Calculated properties

formula & space group & system & functional & remark & substitution energy E$_{sub}$ [eV] \\
\hline
Ca$_2$GeSiN$_4$ & I$\bar{4}$ & substitutional B on the Si site (B$_{Si}$), 1-in-4 replacement & SOGGA & doubtful: it includes the strain energy of another functional's geometry & 3.4 \\
L12 PdCu$_3$ & - & substitutional Ag on the Pd site (Ag$_{Pd}$), 1-in-8 replacement & AM05 & doubtful: it includes the strain energy of another functional's geometry & 0.6 \\